{"compound": "GaAs (F-43m) with a substitutional calcium concentration of 1.4×10²¹ cm⁻³ (6.25% of the gallium sublattice)", "system": "periodic charge-neutral doping, pristine r2SCAN lattice constants, SOC not included", "method": "TASK on r2SCAN geometries", "remark": "not checked against measurements", "number of valence-band holes per acceptor": 1}
{"compound": "alpha-cristobalite SiO2 (101) surface, single silanol coverage 4.9 /nm²", "system": "reaction O-Mn(C5H5)* + H2O + H2O → O-Mn(OH)* + CpH + H2O (co-reactant's ligand exchange; following O-H* + MnCp2 → O-Mn(C5H5)* + CpH; the grafted Mn is bonded to one O and one OH of the surface), surface cell area 1.63 nm²", "method": "HSE06-D3(BJ)//r2SCAN+rVV10", "remark": "r2SCAN+rVV10 missed its lab check on barriers; a higher saddle may lie on the way; a second program differs on some of this step's energies; the reference surface isn't in its lowest form; the reference surface relaxed to a lower form", "activation energy from the adsorbed state [eV]": 1.37, "transition-state energy relative to the separated reactants [eV]": -0.30, "reverse activation energy from the adsorbed products [eV]": 0.63, "overall activation energy, largest rise from any state to a later one, with desorption included [eV]": 1.87}
{"compound": "clean (001) surface of tetragonal, β-Mo2N-structured W2N", "system": "ordered monolayer of the carboxylic acid C7H6O2 (R-COOH → RCOO* + ½ H2, R = phenyl), 3.64 molecules/nm², 2 per cell", "method": "rev-vdW-DF2", "remark": "a carboxylate has bent over, and binds through its carbon too; a ring has leant over, and binds through its carbons", "average number of bonds to the surface [per molecule]": 5, "average distance from the adsorbate's O to the surface W atoms it is bonded to [Å]": 2.05, "average distance from the adsorbate's C to the surface W atoms it is bonded to [Å]": 2.42}
{"compound": "acid dissociation [Sr(C2H3O2)(H2O)8]⁺(aq) ⇌ [Sr(C2H3O2)(OH)(H2O)6](aq) + H2O + H⁺(aq)", "system": "ligand, in any protonation state: acetate", "method": "ωB97M-V/SMD//B3LYP-D4 with no outer waters and a literature proton hydration energy", "remark": "this method missed its lab check; the method's mean absolute error on like measurements is 4.1 log units", "dissociation constant (pKa, 25 °C)": 15.1, "ΔrG⦵(25 °C) [kJ mol⁻¹]": 86.2}
{"compound": "gaseous Fe(acac)3⁻", "system": "quintet, anion of: tris(acetylacetonato)iron", "method": "ωB97X-D3(BJ)", "shortest center-to-ligand Fe-O distance [Å]": 2.106, "center-to-ligand d_max(Fe–O) [Å]": 2.146, "minimum O-Fe-O angle [deg]": 84, "largest oxygen–iron–oxygen bond angle [deg]": 179}
{"compound": "IrSi", "space_group": "Pnma", "system": "Co on Si's site", "method": "optB86b-vdW on r2SCAN geometries", "remark": "not checked against measurements", "Co impurity formation energy, referenced to bulk Co and bulk Si [eV]": 2.92}
{"compound": "SiH2Cl2 adsorbed on Si-terminated NbSi2(10-12) precovered with 16.3 F per nm²", "system": "1.53 nm² cell", "method": "RPBE//rev-vdW-DF2", "remark": "the same calculation in rev-vdW-DF2 missed its lab check on clean surfaces; the surface itself rearranges; the layer rearranges into a lower form than its reference; it may split as it lands; an adsorbed state may be short-lived; may include a further rebuilding of the surface; it binds differently on the clean surface", "ΔE_ads relative to the clean surface (positive = weaker adsorption) [eV]": 0.29}
{"compound": "bixbyite-phase In2O3(111) after hydroxylation, with 3.4 OH/nm² in bridging positions", "system": "surface O atom (bonded to 3 In, and to In of the adsorbate; 0.4 Å below the adsorbate-free surface's top heavy atom) beside the adsorbed product of the step O-InMe2* + O3 → O-InMe(CH2-OOOH)* (earlier: InMe3 binds at O-H and loses Me as CH4), 0.56 nm⁻² coverage", "method": "PBEsol ΔSCF on r2SCAN+rVV10 geometries", "remark": "its lab check passed, but had no case like this; the product may have lower forms", "binding energy Eb of the oxygen 1s level with respect to the vacuum level of the surface without adsorbates (calibrated to one measured line) [eV]": 534.43, "O 1s CLS relative to the substrate component [eV]": 0.37}
{"compound": "reaction Rh(MeCp)(chd)* + O* → Rh(MeCp)* + cyclo[CH(O)CH2CH2CHCHCH]* on Rh(111) precovered with 7.6 O per nm²", "system": "1.57 nm² cell, chd: 1,3-cyclohexadiene", "method": "harmonic transition-state theory on RPBE//rev-vdW-DF2", "remark": "includes a transfer of charge that depends on the cell, and is probably overstated; the layer has a lower arrangement that the search missed; the layer rearranges into a higher form than its reference, and a lower one may exist; the search may have missed a lower arrangement of the layer; the path may rise further; only an estimate, as no saddle converged; may be too fast, as any rise to the separated fragments isn't counted", "log10 of the forward rate constant in s⁻¹ at 200 °C, per site at unit coverages": -8.4, "log10 of the forward rate constant in s⁻¹ at 300 °C, per site at unit coverages": -4.7, "log10 of the forward rate constant in s⁻¹ at 400 °C, per site at unit coverages": -2.2}
{"compound": "mono(acetylacetonate) fragment Al(acac) on Pt(111)", "system": "acac: acetylacetonate", "method": "rev-vdW-DF2", "remark": "this method missed its lab check", "E_form using solid Al and CH4, H2O and H2 gases as references [eV]": 1.10}
{"compound": "the reaction Ru(C6H6)* → Ru* + C6H6* on Al-terminated RuAl(100) precovered with 9.3 Al per nm²", "system": "1.07 nm² cell", "method": "RPBE//rev-vdW-DF2", "remark": "this method puts whole depositions too far uphill", "reaction energy for separately adsorbed reactants and products [eV]": 0.65}
{"compound": "SiH3SiH2 on EtCp-precovered (1.9 nm⁻²) Co/Si-terminated CoSi(100)", "system": "1.56 nm² surface supercell", "method": "optB88-vdW//rev-vdW-DF2", "remark": "the same calculation in rev-vdW-DF2 missed its lab check on clean surfaces; the clean surface's cell may differ in width", "ΔE_ads relative to the clean surface (positive = weaker adsorption) [eV]": -0.05}
{"compound": "ZrHfO4", "space_group": "Pc", "system": "oxygen self-interstitial, M_tot = 0 μ_B at q = 0, M_tot = 1 μ_B at q = -1", "method": "DD-r2SCAN", "remark": "one charge is never the lowest (negative U)", "trap level Et − Ev (0/-) [eV]": 3.11, "trap depth Ec − Et (0/-) [eV]": 3.22}
{"compound": "second activated complex formed as water breaks the Ge–Si bond of GeH(SiH3)(OH)-SiH3 (a cluster mimicking SiGe) with the help of H3PO4 in an aqueous medium", "system": "3 further explicit waters, etchant at 1 mol/L, direct path with no adduct; at this point: H transfer", "method": "ωB97M-V/SMD//B3LYP-D4", "IAO atomic charge at the Ge centre [e]": 0.99, "leaving Si atom charge (IAO) [e]": -0.23}
{"compound": "wurtzite GaN", "space_group": "P63mc", "system": "B on Ga's site next to Mn on Ga's site, charge +1, spin 3/2, about C1 symmetry, nucleus: N with 1 Mn at 1.88 Å and 3 Ga at 2.00 to 2.01 Å, 1.88 Å from the atom with the most spin", "method": "PBEsol on HSE06 geometries", "¹⁴N isotropic hyperfine coupling constant [MHz]": -1.96, "¹⁴N anisotropic hyperfine constant b (A∥ = a + 2b) [MHz]": -1.40, "e²Qq/h (¹⁴N) [MHz]": 0.89, "Voronoi atomic spin population ρ [electrons]": 0.000}
{"compound": "transition state of the gas-phase ligand exchange Pt(acac)2 + BCl3 → Pt(acac)Cl + BCl2OC(CH3)(CHC(CH3)(O))", "system": "singlet path, step 1 of 2; acac: acetylacetonate", "method": "ωB97X-D3(BJ)", "distance between the Pt and O atoms whose bond is broken in the reaction [Å]": 2.02, "Pt-O MBO (bond broken on reaction)": 0.58, "distance between the B and Cl atoms whose bond is broken in the reaction [Å]": 1.87, "B-Cl MBO (bond broken on reaction)": 0.96, "r(Pt–Cl) for the bond made in the reaction [Å]": 2.73, "MBO(Pt–Cl) for the bond formed during the reaction": 0.32}
{"compound": "step MoO2F2* + Si* → MoO2F* + SiF* on Mo(110) with a preadsorbed Si coverage of 10.7 nm⁻²", "system": "1.12 nm² surface supercell", "method": "optB88-vdW//rev-vdW-DF2", "remark": "the same calculation in rev-vdW-DF2 missed its lab check on clean surfaces' barriers; the surface itself rearranges", "TS energy shift, covered minus clean surface, gas-referenced [eV]": 2.37}
{"compound": "substitutional Pt on the W site in amorphous W39Si23N38", "system": "averaged over sites", "method": "RPBE on r2SCAN geometries", "remark": "not checked against measurements; a learned potential made the glass", "E_f of the substitutional defect relative to bulk Pt and bulk W [eV]": -0.24}
{"compound": "amorphous Si3N4 with 4.3 NH2 and 4.3 NH per nm²", "system": "band of the antisymmetric N-H stretch of hydrogen-bonded NH2 bonded to Si (one mode per cell) at the reacting site after the step N-H* + Hf(NMe2)4 → N-Hf(NMe2)3* + HNMe2, 1.2 nm² cell", "method": "r2SCAN+rVV10", "remark": "not checked against measurements; one small patch, and a learned potential made the glass; the product may have lower forms", "IR intensity per cell with the field normal to the surface [km/mol]": 0.8}
{"compound": "α-Al2O3", "system": "magnesium on the aluminum site complexed with calcium on the aluminum site, charge -1, spin 1/2, about C1 symmetry, nucleus: O with 3 Al at 1.85 to 1.97 Å and 1 Mg at 2.21 Å, 2.16 Å from the atom with the most spin", "method": "PBEsol on HSE06 geometries", "¹⁷O hyperfine coupling (Axx + Ayy + Azz)/3 [MHz]": -41.1, "¹⁷O dipolar hyperfine coupling T (A∥ = a_iso + 2T) [MHz]": -61.1, "oxygen-17 quadrupole coupling constant (QCC) [MHz]": -5.45, "Voronoi atomic spin population ρ [electrons]": 0.381}
{"compound": "4H-SiC", "system": "titanium on the silicon site complexed with magnesium on the silicon site, 4H polytype, charge 0, spin 1, on the quasi-cubic site of Si and the quasi-cubic site of Si, about C1 symmetry, nucleus: Si with 4 C at 1.85 to 1.88 Å, 1.85 Å from the atom with the most spin", "method": "r2SCAN on HSE06 geometries", "remark": "the ground state is unsure", "Voronoi atomic spin population ρ [electrons]": -0.001}
{"compound": "H-terminated Si(110) surface, one H atop each top Si atom, after I substitution of 0.8 H nm⁻²", "system": "reaction H(surface) + HI(g) → I(surface) + H2(g), surface unit cell of 1.25 nm²", "method": "rev-vdW-DF2//r2SCAN+rVV10", "remark": "r2SCAN+rVV10 missed its lab check on metals", "integral reaction energy at this coverage, averaged from zero coverage [eV]": -0.88}
{"compound": "C", "space_group": "Fd-3m", "system": "substitutional magnesium complexed with substitutional boron, charge +1, C3v symmetry, local vibrational mode: the only one, 2-fold degenerate", "method": "r2SCAN meta-GGA", "fractional contribution of the defect's boron atom to the kinetic energy of the mode": 0.26, "squared amplitude of the normalized mass-weighted eigenvector on a C atom 1.52 Å from the defect B, largest of 3 such values": 0.16, "fraction of the mode's kinetic energy on a C atom 1.52 Å from the defect's B atom (2nd largest fraction among 3 such atoms)": 0.15, "kinetic energy fraction of the mode localised on the 3rd largest contributor of the 3 C neighbours at 1.52 Å from the defect B": 0.14}
{"compound": "HfN", "space_group": "Fm-3m", "system": "freestanding 0.23 nm (100) film, 1-atomic-layer slab", "method": "r2SCAN meta-GGA", "remark": "this method missed its lab check on elements' work functions; magnetic here, unlike the bulk, perhaps spuriously", "work function [eV]": 3.79}